Calculations on an adlayer of ZrCp on Si-terminated ZrSi2(021) (axes c < a < b) (slab area 1.53 × 10⁻¹⁴ cm² per cell) with rev-vdW-DF2 (remark: at best metastable in rev-vdW-DF2; a forced packing, past saturation) yield an electron work function at a surface coverage of 6.6 nm⁻² of 3.85 eV and a mean Bader charge per adsorbate at 6.6 per nm² of 0.48 e. With rev-vdW-DF2, we obtain for an adlayer of CH3 on Hf/N-terminated HfN(100) (1.03 nm² cell) an electron work function at a surface coverage of 9.7 nm⁻² of 5.30 eV, a mean Bader charge per adsorbate at 9.7 per nm² of -0.51 e, an electron work function at a surface coverage of 10.7 nm⁻² of 4.75 eV and a mean Bader charge per adsorbate at 10.7 per nm² of -0.52 e. With r2SCAN+rVV10, we obtain for a pseudomorphic Au film on Mg(0001) (θ = 1 ML) a surface work function of 4.55 eV, a minimum first-layer–substrate Mg distance of 2.67 Å, a layer-resolved Hirshfeld spin moment per atom of the top layer, absolute value of 0.00 Bohr magnetons and an E_d − E_F of the surface layer of -4.06 eV. Calculations on Al adatom layer on the (110) face of tungsten (slab area 1.14 × 10⁻¹⁴ cm² per cell) with rev-vdW-DF2 (remark: lies above a mixture of thinner and denser layers in rev-vdW-DF2) yield an electron work function at a surface coverage of 3.5 nm⁻² of 4.64 eV, a mean Bader charge per adsorbate at 3.5 per nm² of 0.52 e, an electron work function at a surface coverage of 5.3 nm⁻² of 4.58 eV, a mean Bader charge per adsorbate at 5.3 per nm² of 0.46 e, an electron work function at a surface coverage of 7.0 nm⁻² of 4.58 eV and a mean Bader charge per adsorbate at 7.0 per nm² of 0.42 e. With rev-vdW-DF2, we obtain for an adlayer of PhEt on Mo(321) (1.67 nm² cell, PhEt: ethylbenzene) an electron work function at a surface coverage of 0.6 nm⁻² of 4.01 eV, a mean Bader charge per adsorbate at 0.6 per nm² of -1.05 e, an electron work function at a surface coverage of 1.2 nm⁻² of 3.60 eV, a mean Bader charge per adsorbate at 1.2 per nm² of -1.13 e, an electron work function at a surface coverage of 1.8 nm⁻² of 3.42 eV and a mean Bader charge per adsorbate at 1.8 per nm² of -1.16 e. Calculations on initially clean NiSi(010) (Pnma setting, b the shortest axis) after adsorption of 3.5 F/nm² (periodic surface cell, 1.13 nm² in area) with r2SCAN+rVV10 (remark: the starting surface has a lower form) yield a surface work function of 5.54 eV and a Φ(modified) − Φ(unmodified) of 0.76 eV. Calculations on a pseudomorphic Ru film on Nb(100) (2 ML film) with r2SCAN+rVV10 yield a surface work function of 4.80 eV, a minimum first-layer–substrate Nb distance of 2.80 Å, a net Bader charge per atom of the first layer of -0.48 e, a layer-resolved Hirshfeld spin moment per atom of the top layer, absolute value of 0.00 Bohr magnetons and an E_d − E_F of the surface layer of -1.45 eV. With rev-vdW-DF2, we obtain for Si-terminated NiSi2(111) with an adlayer of SiH (slab area 1.15 × 10⁻¹⁴ cm² per cell) (remark: the surface itself rearranges) an electron work function at a surface coverage of 7.8 nm⁻² of 4.43 eV and a mean Bader charge per adsorbate at 7.8 per nm² of 0.06 e. With r2SCAN+rVV10, we obtain for a pseudomorphic Re film on Ag(111) (3 ML film) a surface work function of 4.85 eV, a minimum first-layer–substrate Ag distance of 2.88 Å, a net Bader charge per atom of the first layer of 0.00 e, a layer-resolved Hirshfeld spin moment per atom of the top layer, absolute value of 0.00 Bohr magnetons and an E_d − E_F of the surface layer of -0.44 eV. With RPBE//r2SCAN+rVV10, we obtain for initially bare Ni(100), after adsorbing 8.3 S per nm² (0.96 nm² cell) (remark: its electronic state is in doubt; r2SCAN+rVV10 missed its lab check on level shifts) a surface work function of 4.97 eV and a Φ(modified) − Φ(unmodified) of 0.20 eV. With r2SCAN, we obtain for a free-standing 0.75 nm diameter [010] nanowire of rhodium silicide [Pnma] (10 atoms/cell, cell formula Rh5Si5) (remark: this method missed its lab check on elements' work functions; magnetic here, unlike the bulk, perhaps spuriously) a Φ of 4.29 eV. With RPBE on rescaled r2SCAN geometries, we obtain for a free-standing 0.8 nm diameter [100] nanowire of tungsten disilicide [I4/mmm] (12 atoms/cell, cell formula W4Si8) (remark: this method missed its lab check on elements' work functions) a Φ of 4.49 eV.